{"compound": "gaseous WF6(thf)⁻", "system": "doublet, in loosely held pieces, anion of: hexafluoro(tetrahydrofuran)tungsten", "method": "ωB97X-D3(BJ)", "W partial atomic charge (Hirshfeld) [e]": 0.70, "lowest Hirshfeld partial charge on any F atom [e]": -0.29, "highest net charge on an individual fluorine atom from Hirshfeld population analysis [e]": -0.25, "W Hirshfeld spin population": 0.78, "lowest Hirshfeld spin population among the fluorine atoms": 0.02, "maximum Hirshfeld spin population ρs(F)": 0.06}